Computed values

We ran DFT-HSE06 on Be<sub>2</sub>Zn<sub>3</sub>CdS<sub>4</sub>Te<sub>2</sub> (P1, No. 1) and found that its formation enthalpy is -0.78 eV atom⁻¹.

We ran DFT-PBEsol on Ti<sub>2</sub>MoAl (P4/mmm, No. 123) and found that its V/N is 15.7 Å³/atom.

When Pd<sub>5</sub>SiP (P4/mmm, No. 123) (using the Ni<sub>5</sub>SiP cell parameters) is calculated with BLYP, the density of states N(E) averaged over approximately E<sub>F</sub> ± 0.2 eV is 0.382 states/eV per atom.

We ran vdW-DF2 on GaTaO4 (Cmmm) and found that its K<sub>0</sub> is 172 GPa.

We ran DFT-r2SCAN on Ba2ZnIn3 (Cm) and found that its electron-phonon resistivity at 300 K is 62.5 micro-ohm cm.

When SrMgAg<sub>5</sub> (I-4m2, No. 119) (uniaxial [001] strain of +1.5%) is calculated with PET-OMAD-S (machine-learned potential), the lowest q = 0 optical phonon frequency ν<sub>opt</sub> (minus sign if imaginary) is 63.88 cm⁻¹.

When K6OSI2 (Fm-3m) is calculated with DFT-r2SCAN, the hole effective mass (harmonic mean over directions) is 1.341 mₑ.

When Y<sub>2</sub>Au<sub>2</sub>Ga (Cmmm, No. 65) is calculated with DFT-PBEsol, the lowest q = 0 optical phonon frequency ν<sub>opt</sub> (minus sign if imaginary) is 62.76 cm⁻¹.

We ran DFT-HSE06 on Cu<sub>4</sub>SnGeS<sub>6</sub> (Cm, No. 8) (biaxial ε<sub>∥</sub> = +1%, (100) plane) and found that its calculated bandgap energy is 0.70 eV.

We ran DFT-HSE06 on Na<sub>2</sub>CaGeCl<sub>6</sub> (R3, No. 146) (biaxial ε<sub>∥</sub> = -1.5%, (0001) plane) and found that its calculated minimum direct band gap is 5.147 eV.

When ZrNbTiN<sub>3</sub> (P6<sub>3</sub>22, No. 182) is calculated with DFT-PBEsol, the density of states N(E) averaged over approximately E<sub>F</sub> ± 0.4 eV is 0.532 states/eV per atom, the G<sub>VRH</sub> is 155.0 GPa, the aggregate Young's modulus Y (VRH) is 391.8 GPa, the elastic constant C<sub>11</sub> is 453.3 GPa, the elastic constant C<sub>12</sub> is 151.6 GPa and the elastic constant C<sub>13</sub> is 178.4 GPa.

We ran DFT-PBEsol on InAl<sub>3</sub>AsBi<sub>3</sub> (R3m, No. 160) and found that its lowest q = 0 optical phonon frequency ν<sub>opt</sub> (minus sign if imaginary) is 21.59 cm⁻¹.